DFT results

Task: estimate the r2SCAN+rVV10 with HSE06 band edges result for the SnSe (010) (Cmcm)/Na2Te (110) heterojunction, coincidence cell 3.
Answer: ΔE_v (film relative to the substrate) 1.03 eV and ΔE_c (film relative to the substrate) -1.20 eV

Task: estimate the r2SCAN+rVV10 result for a CaMoO4 (001)/Ge2Sb2Te5 (0001) stack.
Answer: work of separation W_sep 0.282 J/m2, d_min (film–substrate) 3.21 Å and interfacial dipole shift 0.241 eV

Task: estimate the r2SCAN+rVV10 result for the arsenene/BiI3 vdW heterojunction.
Answer: interface binding energy 10.2 meV/Å², interlayer distance d 3.71 Å and dipole-induced potential step at the interface 0.0486 eV

Task: estimate the r2SCAN+rVV10 result for a cubic CdSe (110)/RbLuO2 (0001) stack, coincidence cell 2.
Answer: work of separation W_sep 0.327 J/m2, d_min (film–substrate) 3.47 Å and interfacial dipole shift 2.82 eV

Task: estimate the r2SCAN+rVV10 result for a TiRu (110)/Sc2Te3 (001) stack.
Answer: d_min (film–substrate) 2.68 Å and interfacial dipole shift 0.298 eV

Q: What does r2SCAN meta-GGA give for a PtTa electrode on a-ZrO2 (remark: a learned potential made the glass)?
A: The vacuum work function of the separated metal slab is 4.30 eV and the work of separation W_sep without relaxation is 3.19 J/m2.

Q: What does r2SCAN+rVV10 give for an Ag2SO4 (011)/Ba3V2O8 (01-12) stack, coincidence cell 2?
A: The work of separation W_sep is 1.07 J/m2, the d_min (film–substrate) is 2.09 Å and the interfacial dipole shift is 1.52 eV.

Q: What does r2SCAN+rVV10 give for an Ag (100)/FeAs2 (101) stack?
A: The d_min (film–substrate) is 2.57 Å and the interfacial dipole shift is -0.686 eV.

Task: estimate the r2SCAN+rVV10 result for a Hf (10-11)/ε-GaSe (0001) stack, coincidence cell 2.
Answer: d_min (film–substrate) 2.62 Å and interfacial dipole shift -0.632 eV

Task: estimate the r2SCAN+rVV10 result for an YF3 (010)/CuGaSe2 (110) stack.
Answer: work of separation W_sep 0.325 J/m2, d_min (film–substrate) 1.89 Å and interfacial dipole shift -0.275 eV

Q: What does r2SCAN+rVV10 give for an Al (111)/NbGe2 (0001) stack?
A: The work of separation W_sep is 2.91 J/m2, the d_min (film–substrate) is 2.72 Å and the junction contact potential is -0.145 eV.

Q: What does r2SCAN+rVV10 with HSE06 band edges give for the KMgH3 (110)/MoSe2 (0001) heterojunction, coincidence cell 2?
A: The ΔE_v (film relative to the substrate) is -0.668 eV and the ΔE_c (film relative to the substrate) is 1.55 eV.

Q: What does r2SCAN+rVV10 give for a Si (111)/YOF (0001) stack, coincidence cell 3?
A: The d_min (film–substrate) is 1.78 Å.

Q: What does r2SCAN+rVV10 give for Fd-3m Si(100) on Fm-3m SrO(100)?
A: The work of separation W_sep is 1.07 J/m2, the d_min (film–substrate) is 1.71 Å and the interfacial dipole shift is 3.67 eV.

Task: estimate the r2SCAN meta-GGA result for alpha-Pt2Si.
Answer: shear modulus μ 75 GPa and modulus of elasticity 203 GPa

Task: estimate the r2SCAN+rVV10 result for an Ag (110)/NdScO3 (001) stack.
Answer: d_min (film–substrate) 2.20 Å and interfacial dipole shift 0.440 eV